formula; space group; system; method; phonon frequency below which 50% of the heat is carried for a grain size of 100 nm [cm-1]; phonon frequency below which 90% of the heat is carried for a grain size of 100 nm [cm-1]
SrCrAsO6; P312; evaluated at temperature T = 600 K; r2SCAN+U; 74; 239
La2GeI2; P-3m1; evaluated at temperature T = 300 K; r2SCAN+rVV10; 47; 124
InS; Pnnm; evaluated at temperature T = 600 K; DFT (r2SCAN); 42; 98
VOF3; Pc; evaluated at temperature T = 300 K; r2SCAN+rVV10; 67; 623
Na5Ho4Si4O16F; I-4; evaluated at temperature T = 300 K; DFT (r2SCAN); 55; 233
BaCaO2; Pnma; at 600 K; DFT (r2SCAN); 68; 324
CsTbCdTe3; Cmcm; evaluated at temperature T = 300 K; r2SCAN+rVV10; 33; 86
Cr2NiB2; Immm; evaluated at temperature T = 300 K; DFT (r2SCAN); 161; 254
Bi8Se9; R-3m; evaluated at temperature T = 300 K; r2SCAN+rVV10; 37; 102
BaTbAgTe3; Cmcm; at 300 K; r2SCAN+rVV10; 36; 92
AgInGa4Te8; C2; evaluated at temperature T = 600 K; r2SCAN+rVV10; 28; 62
NaNiH3; Pm-3m; evaluated at temperature T = 600 K; DFT (r2SCAN); 160; 247
CuHg2BSe4; I-4; evaluated at temperature T = 300 K; DFT (r2SCAN); 33; 102
monoclinic ZrMo2O8; C2/c; evaluated at temperature T = 600 K; DFT (r2SCAN); 106; 693
TaSbO5; C2/c; at 300 K; DFT (r2SCAN); 121; 347
Li3GdP2; P-3m1; evaluated at temperature T = 600 K; DFT (r2SCAN); 66; 229
CaZr2TeO8; Cmmm; evaluated at temperature T = 600 K; DFT (r2SCAN); 95; 344
CoNbO4; C2/m; at 300 K; r2SCAN+U; 125; 325
SrYAgSe3; P21/m; evaluated at temperature T = 600 K; r2SCAN+rVV10; 38; 129
DyP5; P21/m; evaluated at temperature T = 300 K; DFT (r2SCAN); 71; 174
CuNb(PO4)2; P21/m; evaluated at temperature T = 300 K; DFT (r2SCAN); 62; 231
cubic BaSnO3; -; evaluated at temperature T = 600 K; DFT (r2SCAN); 132; 309
Fr2VCl6; I4/mmm; at 300 K; r2SCAN+U+rVV10; 26; 52
K2LiCoH6; P-3m1; evaluated at temperature T = 300 K; DFT (r2SCAN); 90; 174